Simulation summary

When a surface Al atom (bonded to 4 O, and to Cl of the adsorbate; 1.0 Å below the adsorbate-free surface's top heavy atom) beside reacted AlMe2Cl (split into C2H6Al (on Al and O) and Cl (on Al)) on bare amorphous Al2O3 (coverage 0.90 per nm²) is calculated with PBEsol ΔSCF on r2SCAN+rVV10 geometries (remark: its lab check passed, but had no case like this; one small patch, and a learned potential made the glass; other products may be lower), the Al 2p3/2 relative binding energy (substrate line set to zero) is 0.36 eV.